According to BEEF-vdW, Ag₅Cu₃ (C2/m, No. 12) (remark: doubtful) has a DOS near E_F (about ±0.4 eV) of 0.260 states/eV per atom. At the DFT (PBEsol) level, the (100) surface of Mg2AgAlS4 (I-42m) (5.7 Å film) shows a CBM depth below vacuum of 4.4 eV. At the SOGGA level, the neutral v_{Y} defect (11-fold site) in Y₆Ga₂Al (P6̄2m, No. 189) (27 atoms per supercell) shows a DOS near E_F (about ±0.4 eV) of 1.216 states/eV per atom. At the DFT-LDA level, the neutral Va_{Sn} defect in V₆SnGe (Pm3̄, No. 200) (vs. pure elements, 32 atoms/cell) (remark: doubtful: it includes the strain energy of another functional's geometry) shows a formation enthalpy of 4.5 eV.